Simulation summary

| Formula | Symmetry | System | Theory | Remark | a_iso(¹¹B) [MHz] | Axial part b of the boron-11 hyperfine tensor (where A∥ = a + 2b) [MHz] | ¹¹B quadrupolar coupling constant CQ [MHz] | net unpaired spin inside the atomic Voronoi polyhedron [electrons] |
|---|---|---|---|---|---|---|---|---|
| h-boron nitride | #194 | V_B-C_N pair, at the measured lattice, charge -1, spin 1/2, about C1 symmetry, nucleus: B with 2 N at 1.44 to 1.55 Å and 1 C at 1.69 Å, 1.69 Å from the atom with the most spin | DD-PBE0 on HSE06 geometries | a lower, rearranged state exists | -24.0 | 2.28 | 3.44 | 0.047 |